When a PKA on the Ga sublattice of gallium nitride (GaN) [No. 186] (wurtzite structure, bonded to 4 N, 192-atom cell at 0 K, kicked about 3° off [10-10], 59° from pointing at a bonded neighbour, on a line that passes 0.6 Å from the N atom 3.7 Å ahead, one trajectory after a recoil of 51.4 eV) is calculated with r²SCAN molecular dynamics, the kinetic energy of the primary knock-on atom at 57.77 fs is 3.83 eV, the kinetic energy of the primary knock-on atom at 87.71 fs is 0.19 eV, the kinetic energy of the primary knock-on atom at 129.51 fs is 0.39 eV, the kinetic energy of the primary knock-on atom at 195.94 fs is 0.81 eV, the kinetic energy of the primary knock-on atom at 291.35 fs is 0.36 eV and the kinetic energy of the primary knock-on atom at 434.03 fs is 0.19 eV.